Simulation summary

At the r2SCAN meta-GGA level, interstitial H near the interface of monoclinic ZrO2(001) on amorphous SiO2 (6.3 Å into the amorphous SiO2 from interface 1, bonded to 1 O at charge +1, bonded to 1 Si at charge -1) (remark: one site in one model; its depth differs with its charge; the same calculation in HSE06 missed its lab check) shows an effective correlation energy U_eff at charge state 0 of -1.24 eV. According to HSE06//r²SCAN+rVV10, α-quartz SiO2(0001) with an initial geminal silanol density of 9.7 OH nm⁻², following HCl adsorption at 4.2 nm⁻² (1.44 nm² supercell) has a vacuum level offset between the modified and unmodified surfaces (modified minus unmodified), referenced to the bulk-like region of the slab of 0.80 eV. According to scalar-relativistic Hartree-Fock, the Mn–Fe pair (neutral atoms, isolated) (lowest electronic state found, unrestricted calculation) (remark: unlike r2SCAN's) has a difference between the numbers of majority- and minority-spin electrons at 0.5 Å of 3, a difference between the numbers of majority- and minority-spin electrons at 1.2 Å of 1, a difference between the numbers of majority- and minority-spin electrons at 1.3 Å of 1, a difference between the numbers of majority- and minority-spin electrons at 1.8 Å of 9, a difference between the numbers of majority- and minority-spin electrons at 2 Å of 3 and a difference between the numbers of majority- and minority-spin electrons at 2.2 Å of 11. According to RPBE//rev-vdW-DF2, the reaction Ni(tmeda)* → Ni* + tmeda* on Si-terminated NiSi2(111) (tmeda: tetramethylethylenediamine) has a transition-state energy relative to the adsorbed reactant of 0.36 eV.